InBP₂ (No. 160)
functional: PET-MAD-S 1.6 (machine-learned potential)
V/N: 18.2 Å³/atom

Ge₄Si (No. 12), neutral Ge vacancy (V_Ge) (site 1 of 4), supercell of 30 atoms, under silicon-rich conditions
functional: MACE-MPA-0 (machine-learned potential)
formation enthalpy: 1.95 eV

MgZn₂Te₃ (magnesium zinc telluride) (No. 156), (112̄0) facet, 6.5 Å thick
functional: GGA-PBE
E_vac − E_VBM: 5.33 eV

AsSbSeTe₂ (No. 160), two-dimensional (2D) nanosheet, 1-layer
functional: HSE06@PBE
calculated energy gap: 1.05 eV

Sn (P63/mmc), (0001) surface, 23.0 Å film, hydrogen-capped
functional: MACE-MPA-0 (machine-learned potential)
surface formation energy with respect to the bulk and H₂ molecules: 0.303 J m⁻²

GaAlN2 (R-3m), (11-20) surface, 5.8 Å film
functional: GGA-PBEsol
calculated energy gap: 0.00 eV

HfTiNbN₃ (hafnium titanium niobium nitride) (No. 107), neutral Nb antisite on the Ti site (Nb_Ti), simulation box of 30 atoms
functional: GGA-PBE
average DOS within approximately ±0.4 eV of the Fermi level: 0.353 states/eV per atom

Sb₂SSeTe, neutral Te vacancy (V_Te) (3-fold site) in a sheet, simulation box of 20 atoms
functional: revPBE
remark: doubtful
electron affinity χ: 4.41 eV

SiGe (No. 8), neutral Ge vacancy (V_Ge) (site 5 of 6), simulation box of 36 atoms
functional: r²SCAN
calculated energy gap between occupied and unoccupied states: 0.061 eV

rock-salt InN
functional: PBE0
calculated energy gap: 1.42 eV
experiment: InN (P63mc): band gap 0.7 eV (300 K, direct)

Ta-W compound TaW (No. 65), (010) facet, 9.3 Å thick
functional: RPBE
remark: doubtful: it includes the strain energy of another functional's geometry
surface energy: 2.53 J m⁻²

HfTi₂VO₈ (hafnium titanium vanadium oxide) (No. 65), neutral O vacancy (Vac_O) (next to 1 Hf, 1 Ti and 1 V), simulation box of 24 atoms
functional: r²SCAN
net magnetic moment of the simulation cell (spin only): 4.001 Bohr magnetons
max. atomic spin moment ms: 1.633 Bohr magnetons

Al₃As₂Sb (No. 44), (100) facet, 4.1 Å thick
functional: GGA-PBEsol
calculated lowest direct band-gap energy E_dir: 1.784 eV

GeSiO₄ (No. 20), neutral Si vacancy (V_Si), simulation box of 24 atoms
functional: GGA-PBE
net magnetic moment of the simulation cell (spin only): 4 Bohr magnetons

SiGe₅ (No. 119), (100) facet, hydrogen-terminated film, 6.0 Å thick
functional: r²SCAN
surface formation energy with respect to the bulk and H₂ molecules: 0.304 J m⁻²

Be-Ga compound Be₃Ga (No. 187)
functional: GGA-PBEsol
remark: doubtful
average DOS within approximately ±0.4 eV of the Fermi level: 0.237 states/eV per atom